1. Ni2CuAl5 [R3m], (11-20) surface, 5.6 Å film: r2SCAN specific surface energy 1.39 J/m^2
2. (110)-oriented Ba3Ca surface [#123], slab thickness = 10.1 Å: r2SCAN workfunction 2.44 eV
3. FeCoPt [Imm2]: PBEsol average DOS within approximately ±0.2 eV of the Fermi level 1.128 states/eV per atom, average Fermi velocity 2.734 10⁵ m/s, degree of spin polarisation around E_F -61.41 %, G_Hill 84.25 GPa, isotropic Young's modulus in the Voigt–Reuss–Hill (VRH) scheme 225.2 GPa, maximum local spin moment 2.700 μ_B
4. B2 ScPd, In dopant on a Pd site, 1 out of 16: rMS-RPBEl (remark: doubtful: it includes the strain energy of another functional's geometry) ΔE_sub 1.09 eV
5. CoGa2 [P4/mmm]: PBEsol formation energy from the elements -0.31 eV atom⁻¹
6. Ca2PdH4 [I4/mmm]: rev-vdW-DF2 (remark: doubtful: it includes the strain energy of another functional's geometry) formation energy from the elements -0.60 eV atom⁻¹
7. Zr2PdAl3 [P63/mmc]: r2SCAN average DOS within approximately ±0.4 eV of the Fermi level 0.807 states/eV per atom
8. Mg4Sc4Sn4PN11 [P1], middle pair: PBEsol (remark: doubtful: the reference from which the result counts may be unsound) pair interaction energy (negative = attractive) -0.223 eV